First-principles data

R-3m SnSb2Te4(0001)/P-3m1 BaMg2Sb2(0001) interface by r2SCAN+rVV10 → interface separation energy 0.419 J m-2, minimum interfacial distance 3.02 Å, interface dipole potential 0.0239 eV
R-3m PtCoO2(01-12)/P21/c LaVO4(011) interface by r2SCAN+rVV10 (remark: this method failed a lab check: work of separation) → interface separation energy 0.764 J m-2
R-3c Ga2O3(01-12)/P42/nmc ZrO2(001) interface by r2SCAN+rVV10 → interface separation energy 2.36 J m-2, minimum interfacial distance 1.91 Å, interface dipole potential -0.506 eV
Im-3m Mo(110)/C2/m Lu2Si2O7(010) interface, lattice match 2 by r2SCAN+rVV10 (remark: this method failed a lab check: work of separation) → interface separation energy 1.33 J m-2
Pnnm RuSb2(010)/Fm-3m BaO(100) interface by r2SCAN+rVV10 → interface separation energy 0.411 J m-2, minimum interfacial distance 3.66 Å, interface dipole potential 1.46 eV
R32 Ni3S2(10-11)/I4/mmm BaO2(110) interface by r2SCAN+rVV10 → minimum interfacial distance 1.94 Å, interface dipole potential 1.97 eV
PbI2/MoSTe heterobilayer by r2SCAN+rVV10 with HSE06 band edges → Ec(top layer) - Ec(bottom layer) -0.992 eV
Pm-3m YZn(110) on top of F-43m NbRuSb(110) by r2SCAN+rVV10 with HSE06 band edges (remark: this method failed a lab check: a barrier's change between two metals on one substrate) → n-SBH 0.330 eV, p-SBH 0.663 eV
Im-3m Ir3Ge7(110) on top of P-4m2 InGaAs2(100) [zincblende (110)] by r2SCAN+rVV10 with HSE06 band edges (remark: this method failed a lab check: a barrier's change between two metals on one substrate) → n-SBH 0.404 eV, p-SBH 0.155 eV
Pm-3m PrHg(111)/P63/mmc Zn(0001) interface by r2SCAN+rVV10 → interface separation energy 1.65 J m-2, minimum interfacial distance 2.78 Å, contact potential difference Φ(film) − Φ(substrate) -0.341 eV
P4/nmm LaCuOSe(100) on C2/m Ga2O3(100) by r2SCAN+rVV10 with HSE06 band edges → Ev(film) - Ev(substrate) 2.93 eV, Ec(film) - Ec(substrate) 1.38 eV
Au2BaGeSe4 (I222) by r2SCAN+rVV10 → magnetic moment per atom 0.00 μ_B/atom
Fm-3m K2Te(111) on R-3m Ba3As2O8(0001) by r2SCAN+rVV10 with HSE06 band edges → Ev(film) - Ev(substrate) 2.94 eV, Ec(film) - Ec(substrate) -0.553 eV
Im-3m Mo(100) on top of Fm-3m SrSe(100) by r2SCAN+rVV10 with HSE06 band edges (remark: this method failed a lab check: a barrier's change between two metals on one substrate) → n-SBH 0.0456 eV, p-SBH 2.89 eV
P63/mmc Ta4AlC3(0001)/P3121 Te(10-10) interface by r2SCAN+rVV10 → minimum interfacial distance 2.69 Å, interface dipole potential 0.372 eV
P42/mnm GeO2(100)/Ama2 Sr2GeSe4(010) interface by r2SCAN+rVV10 → interface separation energy 0.584 J m-2, minimum interfacial distance 2.37 Å, interface dipole potential 1.92 eV
P-3m1 CaI2(0001) on R-3m AgInO2(01-12) by r2SCAN+rVV10 with HSE06 band edges → Ev(film) - Ev(substrate) -0.892 eV, Ec(film) - Ec(substrate) 1.77 eV
MgRu2Si (Cmcm) by r2SCAN → rigidity modulus 79 GPa, elastic modulus 204 GPa
GaSb/In0.8125Al0.1875As0.6875Sb0.3125 on a (001) GaSb substrate by HSE06 with spin–orbit coupling → Ec(second layer) - Ec(first layer) -0.540 eV, Ev(first layer) - Ev(second layer) 0.375 eV, computed bandgap of the first layer 0.589 eV, computed bandgap of the second layer 0.424 eV
Fd-3m Si(100) on Fm-3m NaCl(100), fit 2 by r2SCAN+rVV10 → interface separation energy 0.296 J m-2, minimum interfacial distance 2.28 Å, interface dipole potential 1.34 eV
Pm-3m TiTc(100) on top of Pnma SrCO3(001) by r2SCAN+rVV10 with HSE06 band edges (remark: this method failed a lab check: a barrier's change between two metals on one substrate) → n-SBH 1.29 eV, p-SBH 5.11 eV
Fm-3m SrO(100) on P-3m1 MgBe2N2(0001) by r2SCAN+rVV10 with HSE06 band edges → Ev(film) - Ev(substrate) -1.75 eV, Ec(film) - Ec(substrate) -2.41 eV
Fdd2 Sr3P4(100) on P63/mmc MoSe2(0001) by r2SCAN+rVV10 with HSE06 band edges → Ev(film) - Ev(substrate) 0.207 eV, Ec(film) - Ec(substrate) 0.307 eV
P-6m2 TaN(10-10)/Fm-3m SrSe(100) interface by r2SCAN+rVV10 → minimum interfacial distance 2.89 Å, interface dipole potential 0.975 eV
In0.0625Al0.9375As/ZnS0.375Se0.625 on a (110) GaAs substrate by HSE06 with spin–orbit coupling (remark: this method failed a lab check: barrier for electrons) → Ec(second layer) - Ec(first layer) -0.210 eV
Sr(111) on a N-terminated Ti3AlN(001) substrate by r2SCAN+rVV10 → work of interfacial separation per unit area 1.37 J m-2, contact angle θ 0 degrees, interface distance d_int 2.53 Å
Pnma Ni2Ge(101)/I4/mmm WSi2(110) interface by r2SCAN+rVV10 → interface separation energy 3.89 J m-2, minimum interfacial distance 2.21 Å, contact potential difference Φ(film) − Φ(substrate) 0.474 eV
R-3m GaGeTe(0001) on Fd-3m Ge(111) by r2SCAN+rVV10 with HSE06 band edges → Ev(film) - Ev(substrate) -0.111 eV, Ec(film) - Ec(substrate) 0.0218 eV
Al0.6875Ga0.3125N/In0.125Al0.875N on a (0001) AlN substrate by HSE06 with spin–orbit coupling (remark: this method failed a lab check: barrier for holes) → Ev(first layer) - Ev(second layer) -0.0453 eV
R-3m RbDyO2(10-14) on Pm-3m CsBr(110) by r2SCAN+rVV10 with HSE06 band edges (remark: 4f levels left out) → Ev(film) - Ev(substrate) 1.08 eV, Ec(film) - Ec(substrate) 0.547 eV
F-43m InAs(110)/Pnma MgB4(101) interface, lattice match 2 by r2SCAN+rVV10 → interface separation energy 1.39 J m-2, minimum interfacial distance 2.08 Å, interface dipole potential 1.49 eV
Fm-3m TiC(100) on top of Ibam SiSe2(010) by r2SCAN+rVV10 with HSE06 band edges (remark: this method failed a lab check: a barrier's change between two metals on one substrate) → n-SBH 0.441 eV, p-SBH 2.22 eV